First-principles data

nitrogen incorporated in place of oxygen in a low-density amorphous InGaZnO₄ network (mass density 5.24 g/cm³)
functional: DFT (r2SCAN)
remark: a learned potential made the glass; not checked against measurements, and a related check on crystals missed; a single hole may be bound too weakly
standard deviation over sites of the effective correlation energy U: 0.46 eV

diamond cubic Si (space group Fd-3m), interstitial Y, charge +1, spin 1, about C3v symmetry, nucleus: Si with 4 Si at 2.34 to 2.36 Å, 4.55 Å from the atom with the most spin, mean of 6 alike
functional: PBEsol on HSE06 geometries
remark: the ground state is unsure
integrated spin magnetization in the atom's Voronoi volume: 0.012 electrons